DFT results

formula, symmetry, system, functional, result
zinc telluride, -, -3% (110) biaxial strain, SevenNet-l3i5 (machine-learned potential), strain energy 14.39 meV/atom; avg. in-plane stress (+ = tension) -2.631 GPa
Ba3O9SnTi2, Pmm2, -, vdW-DF2, volume 14.7 Å³ per atom
defect chalcopyrite zinc indium selenide, -, "(001)-plane biaxial strain: +2.25%, cell clamped out of plane", r²SCAN, static dielectric constant κ 10.2
AlLaO6SnTi, F-43m, under uniaxial strain of -1.2% in the [001] direction, GGA-PBEsol, ρ_calc 6.314 g cm⁻³; average nearest-neighbor distance ⟨dNN⟩ 2.056 Å; shortest Sn nearest-neighbour distance 2.704 Å; largest Sn–ligand distance in the first coordination shell 2.725 Å; mean ε_trans 0.366 %